Computed values

Compound; Symmetry; Theory; Remark; Magnetic moment [μB/atom]; expt.
defect chalcopyrite HgAl2Te4; -; r2SCAN+rVV10; -; 0.00; -
Ba2Ca2GeSbF; I4mm; DFT (r2SCAN); -; 0.00; -
BN; P-6m2; r2SCAN+D4; -; 0.00; -
La4Rh8P9; Cmcm; DFT (r2SCAN); -; 0.00; -
GaAlS3; R-3m, No. 166; r2SCAN+D4; -; 0.00; -
CaHf2Ge2H; P-4m2, No. 115; DFT-PBE; -; 0.00; -
AsOCl; P21/c, No. 14; DFT (r2SCAN); -; 0.00; -
BaNiSn3; I4mm, No. 107; DFT (r2SCAN); -; 0.00; -
chalcopyrite BeSiN2; I-42d, No. 122; DFT (r2SCAN); -; 0.00; -
Hf2MoB6; P6/mmm; DFT-PBEsol; -; 0.00; -
Pd2Pt5Rh2Te8; Cm, No. 8; r2SCAN+rVV10; -; 0.00; -
SrMgNi3Zn; P-6m2, No. 187; DFT (r2SCAN); -; 0.00; -
YTiPt2; Fm-3m, No. 225; DFT-PBE; -; 0.00; -
ScCu3; I4/mmm; DFT (r2SCAN); -; 0.00; -
AuThN; R-3m, No. 166; r2SCAN+D4; -; 0.00; -
spinel CdAl2O4; Fd-3m, No. 227; DFT (r2SCAN); -; 0.00; -
α-Li3BN2; -; r2SCAN+rVV10; -; 0.00; -
TbAl2; P6/mmm; DFT (r2SCAN); 4f moments left out; 0.00; TbAl2 (C15, Fd-3m): saturation moment per atom = 2.7 μB
orthorhombic AgInS2; -; r2SCAN+rVV10; -; 0.00; -
InOI; Pmmn, No. 59; r2SCAN+rVV10; -; 0.00; -
LiDyO2; Pnma; DFT (r2SCAN); 4f moments left out; 0.00; -
AcMgI5; P2/m, No. 10; r2SCAN+rVV10; -; 0.00; -
AcNiGe2; Cmcm, No. 63; DFT (r2SCAN); -; 0.00; -
CeThAsTe2; Cmcm, No. 63; DFT (r2SCAN); the magnetic order is undecided; 0.00; -